With r²SCAN, against HSE06's band edges, we obtain for the Be$_{\mathrm{Al}}$ defect in hexagonal Ba$_{3}$Al$_{4}$O$_{9}$ (barium aluminum oxide) (No. 182) a dopant acceptor ionisation energy from the valence-band edge of 1.75 eV and a trap depth of the deepest defect level, relative to the nearest band edge of 1.75 eV.